With DFT (r2SCAN), we obtain for CaB4O6F2 in P-1 an electrons per atom (filled shells, B 2p) of 1.0, a band centre from the valence band top (filled shells, B 2p) of -5.05 eV, an electrons per atom (filled shells, O 2p) of 4.9, a band centre from the valence band top (filled shells, O 2p) of -2.94 eV, an electrons per atom (filled shells, F 2p) of 5.6 and a band centre from the valence band top (filled shells, F 2p) of -3.53 eV.
With hybrid DFT (HSE06), we obtain for orthorhombic SrFeHf₂N₄ (strontium iron hafnium nitride) in No. 63 a calculated least direct gap of 0.50 eV.
Calculations on MgNi2Cu in I4/mmm with DFT (r2SCAN) yield a states at the Fermi level per eV per atom of its element (Ni 3d) of 0.76 and a states at the Fermi level per eV per atom of its element (Cu 3d) of 0.16.
With DFT (r2SCAN), we obtain for monoclinic CaTi₂S₄ (calcium titanium sulfide) in No. 12 a resistivity times mean free path along worst axis of 195 ×10⁻¹⁶ Ω m² and a spin polarisation of current of 100 %.
With hybrid DFT (HSE06), we obtain for NaHg(SO4)F in C2/c a calculated least direct gap of 3.79 eV, a calculated band gap with spin-orbit coupling of 3.65 eV and a calculated least direct gap with spin-orbit coupling of 3.74 eV.
Calculations on monoclinic Pd₈As₂P in No. 12 with DFT (r2SCAN) yield an absorption of a small sphere in water (400 to 700 nm) of 17 μm²/μm³ and an absorption of a small sphere in water (700 to 1350 nm) of 5.2 μm²/μm³.
Calculations on Ba8Zn2Ga in C2/m with DFT (r2SCAN) yield an electrons per atom (filled shells, Ga 4p) of 3.4 and a band centre from the Fermi level (filled shells, Ga 4p) of -0.85 eV.
With r2SCAN+rVV10, we obtain for triclinic C₄H₉NaO₇ in No. 2 an elastic constant (C24) of 1.2 GPa, an elastic constant (C25) of 2.3 GPa, an elastic constant (C26) of 2.3 GPa, an elastic constant (C34) of -0.7 GPa, an elastic constant (C35) of 5.6 GPa and an elastic constant (C36) of 1.0 GPa.
Calculations on hexagonal TiWP (titanium tungsten phosphide) in No. 189 with DFT (r2SCAN) (remark: metallic, and in good metals electrons carry most of the heat) yield a bulk over shear modulus of 1.91, a longitudinal sound speed of 6.26 km/s, a transverse sound speed of 3.47 km/s, a mean sound speed of 3.87 km/s, a Debye temperature of 475 K and a minimum lattice thermal conductivity of 1.2 W/(m K).
With DFT (r2SCAN), we obtain for CaLaPdGe2 in C2/m a quadrupole coupling size (La) of 25.3 MHz, a highest NQR line (La) of 5.10 MHz, a field gradient Vzz (Pd) of 15.6 ×10²¹ V/m², a field gradient's asymmetry (Pd) of 0.16, a quadrupole coupling size (Pd) of 249 MHz and a highest NQR line (Pd) of 74.2 MHz.
With DFT (r2SCAN), we obtain for Ti8GaSi2 in C2/m a volume of 16.1 Å³ per atom.
Calculations on monoclinic BiIrCl₆ (bismuth iridium chloride) in No. 5 with r2SCAN+rVV10 yield a field gradient Vzz (Bi) of 17.8 ×10²¹ V/m², a field gradient's asymmetry (Bi) of 0.20, a quadrupole coupling size (Bi) of 182 MHz and a highest NQR line (Bi) of 30.2 MHz.
Calculations on cubic Rb₃HTe in No. 221 with r2SCAN + SOC yield a conduction spin splitting coefficient α of 0.00 eV Å.
Calculations on YZn3As3 in Pnma with DFT (r2SCAN) yield an electron mass (along c) of 0.22 m_e, an electron mass (along b) of 0.28 m_e and an electron mass (along a) of 0.52 m_e.
Calculations on tetragonal Sc₁₂PdIn₃ intermetallic in No. 123 with DFT (r2SCAN) yield a magnetisation of 0.18 T and a spin polarisation at Fermi level of 48 %.
Calculations on Cu2MnCr3Se8 in R-3m with DFT (r2SCAN) yield an electrons per atom (filled shells, Cu 3d) of 9.7, a band centre from the Fermi level (filled shells, Cu 3d) of -2.30 eV, an electrons per atom (filled shells, Mn 3d) of 5.3, a band centre from the Fermi level (filled shells, Mn 3d) of -3.53 eV, an electrons per atom (filled shells, Cr 3d) of 4.8 and a band centre from the Fermi level (filled shells, Cr 3d) of -2.21 eV.
Calculations on tetragonal LiAgIn₂Se₄ (lithium silver indium selenide) in No. 82 with r2SCAN+rVV10 yield a formation energy of -0.76 eV per atom.
With DFT (r2SCAN), we obtain for monoclinic K₃PaV₂O₈ (potassium protactinium vanadium oxide) in No. 12 a calculated band gap of 0.63 eV.
With DFT (r2SCAN), we obtain for the 121Sb Mössbauer resonance in tetragonal LaNiPdSnSb in No. 129 an isomer shift against InSb (Sb) of 1.83 mm/s, a quadrupole coupling (Sb) of -1.08 mm/s, a field gradient Vzz (Sb) of 2.46 ×10²¹ V/m² and a field gradient's asymmetry (Sb) of 0.00.
Calculations on the 119Sn Mössbauer resonance in orthorhombic Mg₆AuSn₂ intermetallic in No. 71 with DFT (r2SCAN) yield an isomer shift against CaSnO3 or SnO2 (Sn) of 1.90 mm/s, a quadrupole splitting (Sn) of 0.54 mm/s, a field gradient Vzz (Sn) of -5.95 ×10²¹ V/m² and a field gradient's asymmetry (Sn) of 0.75.
Calculations on BaCuSb in P63/mmc with r2SCAN+rVV10 yield a shear modulus of 34.0 GPa, a Young's modulus of 83.6 GPa, a Poisson ratio of 0.23, a density of 6.22 g/cm³, a hydrostatic bulk modulus of 50.6 GPa and a universal anisotropy index of 0.13.
Calculations on tetragonal Cu₅SnAs (copper tin arsenide) in No. 123 with DFT (r2SCAN) yield a mean Bader basin volume (Cu) of 13.0 Å³, a mean Bader basin volume (Sn) of 18.8 Å³ and a mean Bader basin volume (As) of 18.0 Å³.
Calculations on monoclinic Ba₂AgUO₆ (barium silver uranium oxide) in No. 12 with DFT (r2SCAN) yield a distance to the next valence band of its spin of 0.38 eV.
Calculations on rhombohedral ZrFe₆Ge₄ (zirconium iron germanide) in No. 166 with DFT (r2SCAN) yield a log moment slope with log volume of 0.65 and a hydrostatic bulk modulus of 147 GPa.
With r2SCAN+U, we obtain for rhombohedral Cs₂NaMo₃F₁₂ (cesium sodium molybdenum fluoride) in No. 166 a nearest neighbours (Mo–F) of 2.02 Å, a nearest neighbours (Na–F) of 2.28 Å and a nearest neighbours (Cs–F) of 3.10 Å.
With DFT (r2SCAN), we obtain for monoclinic La₂PtGa intermetallic in No. 11 an absorption of a small sphere in water (400 to 700 nm) of 26 μm²/μm³ and an absorption of a small sphere in water (700 to 1350 nm) of 5.5 μm²/μm³.
With r2SCAN+rVV10, we obtain for Rb3CeU2S6 in C2/m a calculated least direct gap of 0.11 eV and a calculated band gap with spin-orbit coupling of 0.00 eV.
With DFT (r2SCAN), we obtain for tetragonal CaCoNiAs₂ (calcium cobalt nickel arsenide) in No. 119 a mean Bader basin volume (Ca) of 13.1 Å³, a mean Bader basin volume (Co) of 13.1 Å³, a mean Bader basin volume (Ni) of 13.3 Å³ and a mean Bader basin volume (As) of 21.1 Å³.
With r2SCAN+U, we obtain for hexagonal Bi₂Cr₃O₈ (bismuth chromium oxide) in No. 186 a shear modulus of 30.4 GPa, a Young's modulus of 77.5 GPa, a Poisson ratio of 0.27, a density of 6.51 g/cm³, a hydrostatic bulk modulus of 37.4 GPa and a universal anisotropy index of 4.6.
With DFT (r2SCAN), we obtain for orthorhombic La₂Pd₅Au₅ intermetallic in No. 47 an interband ε2 (3 eV) of 9.3 and an interband ε2 (5 eV) of 5.6.
With DFT (r2SCAN), we obtain for hexagonal Nb₇Fe₃B₈ (niobium iron boride) in No. 191 an electrons per atom (filled shells, Nb 4d) of 4.2, a band centre from the Fermi level (filled shells, Nb 4d) of -3.30 eV, an electrons per atom (filled shells, Fe 3d) of 6.6, a band centre from the Fermi level (filled shells, Fe 3d) of -2.60 eV, an electrons per atom (filled shells, B 2p) of 2.5 and a band centre from the Fermi level (filled shells, B 2p) of -4.26 eV.
With DFT (r2SCAN), we obtain for cubic Ni₅RhSe₈ (nickel rhodium selenide) in No. 216 a states at the Fermi level per eV per atom of its element (Ni 3d) of 0.47, a states at the Fermi level per eV per atom of its element (Rh 4d) of 0.51 and a states at the Fermi level per eV per atom of its element (Se 4p) of 0.34.